{"compound": "hexafluorobutadiene adsorbed on hydroxylated bixbyite Y2O3(111), with 3.1 bridging OH per nm²", "system": "non-dissociative adsorption, θ = 0.52 nm⁻²", "method": "r²SCAN+rVV10", "remark": "at best metastable, as a reacted form is lower in r2SCAN+rVV10", "length of the shortest adsorbate-to-surface C-Y bond [Å]": 2.61, "length of the shortest adsorbate-to-surface F-Y bond [Å]": 2.51, "length of the shortest adsorbate-to-surface C-O bond [Å]": 1.33, "smallest H-acceptor separation among surface-donated O-H···F hydrogen bonds [Å]": 1.95, "largest change in C-C bond length on adsorption [Å]": 0.187, "largest change in C-F bond length on adsorption [Å]": 0.161}